Ta on Zr's site in monoclinic ZrO2 in P21/c (in the growth that favours it most, with chemical potentials relative to the elements of -0.09 eV for Ta and -2.66 eV for Zr) was studied in r2SCAN with HSE06 band edges (remark: not checked against measurements), where its formation energy with Fermi level at valence band top (charge +1) equals -3.91 eV, its formation energy with Fermi level at valence band top (charge -1) equals 5.68 eV and its formation energy with Fermi level in mid gap equals -1.31 eV.

K on Si's site in 4H-SiC in P63mc (on the 2a site with 4 C neighbours at a mean 1.88 Å, in the growth that favours it most, with chemical potentials relative to the elements of 0 eV for K and -0.53 eV for Si) was studied in r2SCAN with HSE06 band edges (remark: not converged with the cell's size; an unsure finite-size correction; not checked against measurements), where its formation energy with Fermi level at valence band top (charge -3) equals 15.60 eV.

A Sb substitutional on Dy (SbDy) in cubic dysprosium oxide (on the 8a site with 6 O neighbours at a mean 2.28 Å, in the growth that favours it most, with chemical potentials relative to the elements of 0 eV for Sb and -5.45 eV for Dy) was studied in r2SCAN with HSE06 band edges (remark: the guest's 4f shell is frozen; not checked against measurements), where its formation energy with Fermi level at valence band top (charge +2) equals -5.00 eV, its formation energy with Fermi level at valence band top (charge +1) equals -1.46 eV, its formation energy with Fermi level at valence band top (charge 0) equals 1.31 eV, its formation energy with Fermi level at valence band top (charge -1) equals 6.07 eV, its formation energy with Fermi level at valence band top (charge -2) equals 10.47 eV and its formation energy with Fermi level in mid gap equals 0.45 eV.

Interstitial Ni in rutile TiO2 in P42/mnm (in the growth that favours it most, with chemical potentials relative to the elements of 0 eV for Ni) was studied in r2SCAN with HSE06 band edges (remark: a lower state may be missing; not converged with the cell's size; not checked against measurements), where its formation energy with Fermi level at valence band top (charge +1) equals -0.87 eV.

Within r2SCAN+rVV10 with HSE06 band edges, interstitial Co in GeAsSe in Pnna (in the growth that favours it most, with chemical potentials relative to the elements of -0.86 eV for Co) (remark: a lower state may be missing; not checked against measurements) is found to have a formation energy with Fermi level at valence band top (charge +2) of 0.20 eV, a formation energy with Fermi level at valence band top (charge +1) of 0.77 eV, a formation energy with Fermi level at valence band top (charge 0) of 2.39 eV, a formation energy with Fermi level at valence band top (charge -1) of 4.15 eV and a formation energy with Fermi level in mid gap of 1.91 eV.

An Er substitutional on Hf (ErHf) in triclinic ordered Hf0.5Zr0.5O2 in P-1 (an ordered alloy, in the growth that favours it most, with chemical potentials relative to the elements of -8.1 eV for Er and -9.21 eV for Hf) was studied in r2SCAN with HSE06 band edges (remark: the guest's 4f shell is frozen; not checked against measurements), where its formation energy with Fermi level at valence band top (charge +1) equals 1.21 eV, its formation energy with Fermi level at valence band top (charge -1) equals 2.62 eV and its formation energy with Fermi level in mid gap equals -0.07 eV.

An interstitial Cl atom (Cl_i) in cubic boron arsenide (in the growth that favours it most, with chemical potentials relative to the elements of -1.41 eV for Cl) was studied in r2SCAN with HSE06 band edges (remark: a lower state may be missing; not converged with the cell's size; not checked against measurements), where its formation energy with Fermi level at valence band top (charge -1) equals 9.25 eV.

Mo on In's site in zinc-blende InAs in F-43m (in the growth that favours it most, with chemical potentials relative to the elements of -0.35 eV for Mo and -0.43 eV for In) was studied in r2SCAN+rVV10 with HSE06 band edges (remark: the defect may not keep this charge in a larger cell; not checked against measurements), where its formation energy with Fermi level at valence band top (charge +2) equals 2.08 eV.

An interstitial Mg atom (Mg_i) in CuAu-ordered Ga0.5Al0.5As (an ordered alloy, in the growth that favours it most, with chemical potentials relative to the elements of -0.72 eV for Mg) was studied in r2SCAN with HSE06 band edges (remark: a lower state may be missing; not checked against measurements), where its formation energy with Fermi level at valence band top (charge +2) equals 0.15 eV and its formation energy with Fermi level in mid gap equals 2.00 eV.

Within r2SCAN with HSE06 band edges, a Sb substitutional on Ga (SbGa) in gallium nitride (GaN) (in the growth that favours it most, with chemical potentials relative to the elements of -0.2 eV for Sb and -0.27 eV for Ga) (remark: not checked against measurements) is found to have a formation energy with Fermi level at valence band top (charge +2) of -0.26 eV, a formation energy with Fermi level at valence band top (charge +1) of 2.20 eV, a formation energy with Fermi level at valence band top (charge 0) of 5.00 eV and a formation energy with Fermi level in mid gap of 2.95 eV.

Ge on Si's site in ZrSiO4 in I41/amd (in the growth that favours it most, with chemical potentials relative to the elements of -3.25 eV for Ge and -6.98 eV for Si) was studied in r2SCAN with HSE06 band edges (remark: not checked against measurements), where its formation energy with Fermi level at valence band top (charge 0) equals 0.27 eV and its formation energy with Fermi level in mid gap equals 0.27 eV.

A Mg substitutional on Ta (MgTa) in B-tantalum pentoxide (in the growth that favours it most, with chemical potentials relative to the elements of -5.48 eV for Mg and -8.07 eV for Ta) was studied in r2SCAN with HSE06 band edges (remark: not checked against measurements), where its formation energy with Fermi level at valence band top (charge +1) equals 3.79 eV, its formation energy with Fermi level at valence band top (charge 0) equals 5.07 eV, its formation energy with Fermi level at valence band top (charge -3) equals 9.33 eV and its formation energy with Fermi level in mid gap equals 2.22 eV.

Interstitial As in zinc-blende BP in F-43m (in the growth that favours it most, with chemical potentials relative to the elements of 0 eV for As) was studied in r2SCAN with HSE06 band edges (remark: a lower state may be missing; not converged with the cell's size; not checked against measurements), where its formation energy with Fermi level at valence band top (charge +1) equals 8.77 eV, its formation energy with Fermi level at valence band top (charge 0) equals 9.41 eV, its formation energy with Fermi level at valence band top (charge -1) equals 10.69 eV and its formation energy with Fermi level in mid gap equals 9.41 eV.

Within r2SCAN with HSE06 band edges, Ni on Al's site in ScAl7N8 in Cm (an ordered alloy, on the 2a site with 4 N neighbours at a mean 1.91 Å, in the growth that favours it most, with chemical potentials relative to the elements of 0 eV for Ni and -2.23 eV for Al) (remark: the host itself is unstable; the chemical potentials are unsure; not checked against measurements) is found to have a formation energy with Fermi level at valence band top (charge +2) of 1.41 eV, a formation energy with Fermi level at valence band top (charge +1) of 1.81 eV, a formation energy with Fermi level at valence band top (charge 0) of 2.62 eV, a formation energy with Fermi level at valence band top (charge -1) of 5.10 eV, a formation energy with Fermi level at valence band top (charge -2) of 9.56 eV and a formation energy with Fermi level in mid gap of 2.43 eV.

Within r2SCAN+rVV10 with HSE06 band edges + a hydrogenic model with r2SCAN's band mass, interstitial Mg in wurtzite CdSe in P63mc (in the growth that favours it most, with chemical potentials relative to the elements of -1.49 eV for Mg) (remark: a lower state may be missing; not checked against measurements) is found to have a formation energy with Fermi level at valence band top (charge +1) of 0.42 eV and a formation energy with Fermi level at valence band top (charge 0) of 1.99 eV.

Within r2SCAN+rVV10 with HSE06 band edges, an interstitial Mn atom (Mn_i) in 2H-tungsten diselenide (in the growth that favours it most, with chemical potentials relative to the elements of -1.07 eV for Mn) (remark: a lower state may be missing; not checked against measurements) is found to have a formation energy with Fermi level at valence band top (charge +2) of 1.32 eV, a formation energy with Fermi level at valence band top (charge +1) of 2.32 eV, a formation energy with Fermi level at valence band top (charge 0) of 3.53 eV, a formation energy with Fermi level at valence band top (charge -1) of 4.93 eV and a formation energy with Fermi level in mid gap of 2.82 eV.

A Sb substitutional on Sn (SbSn) in inverse spinel zinc orthostannate in P4_122 (in the growth that favours it most, with chemical potentials relative to the elements of -0.35 eV for Sb and -1.36 eV for Sn) was studied in r2SCAN with HSE06 band edges (remark: not checked against measurements), where its formation energy with Fermi level at valence band top (charge +1) equals -2.77 eV and its formation energy with Fermi level in mid gap equals -1.14 eV.

Within r2SCAN with HSE06 band edges, an interstitial Ar atom (Ar_i) in tetragonal ordered Ge0.25Si0.75 in P-4m2 (an ordered alloy, in the growth that favours it most, with chemical potentials relative to the elements of 0 eV for Ar) (remark: a lower state may be missing; not checked against measurements) is found to have a formation energy with Fermi level at valence band top (charge 0) of 6.14 eV and a formation energy with Fermi level in mid gap of 6.14 eV.

Within HSE06 hybrid DFT, an interstitial P atom (P_i) in c-boron nitride (with the pure elements as reservoirs) (remark: a lower state may be missing; not checked against measurements) is found to have a formation energy with Fermi level at valence band top (charge -1) of 21.61 eV.

A Ga substitutional on Al (GaAl) in magnesium aluminate spinel (in the growth that favours it most, with chemical potentials relative to the elements of 0 eV for Ga and -2.9 eV for Al) was studied in r2SCAN with HSE06 band edges (remark: not checked against measurements), where its formation energy with Fermi level at valence band top (charge 0) equals 0.26 eV, its formation energy with Fermi level at valence band top (charge -1) equals 7.77 eV, its formation energy with Fermi level at valence band top (charge -2) equals 14.39 eV and its formation energy with Fermi level in mid gap equals 0.26 eV.

Within r2SCAN with HSE06 band edges, Sb on Ti's site in tetragonal BaTiO3 in P4mm (with chemical potentials relative to the elements of 0 eV for Sb and 0 eV for Ti) (remark: the perfect host is probably unstable at 0 K; not checked against measurements) is found to have a formation energy with Fermi level at valence band top (charge +1) of 3.24 eV and a formation energy with Fermi level in mid gap of 4.89 eV.

Within r2SCAN with HSE06 band edges + a polaron self-interaction correction, a Sn substitutional on Si (SnSi) in alpha-quartz silica in P3_221 (in the growth that favours it most, with chemical potentials relative to the elements of 0 eV for Sn and -3.45 eV for Si) (remark: not converged with the cell's size; not checked against measurements) is found to have a formation energy with Fermi level at valence band top (charge +1) of 0.71 eV.

A P substitutional on Cd (PCd) in zinc-blende cadmium sulfide in F-43m (with chemical potentials relative to the elements of 0 eV for P and 0 eV for Cd) was studied in r2SCAN with HSE06 band edges (remark: an unsure finite-size correction; not checked against measurements), where its formation energy with Fermi level at valence band top (charge +3) equals 0.06 eV.

Within r2SCAN with HSE06 band edges, a Fe substitutional on Ga (FeGa) in gallium arsenide (GaAs) (in the growth that favours it most, with chemical potentials relative to the elements of -0.04 eV for Fe and -0.73 eV for Ga) (remark: the defect may not keep this charge in a larger cell; not checked against measurements) is found to have a formation energy with Fermi level at valence band top (charge +1) of 1.42 eV.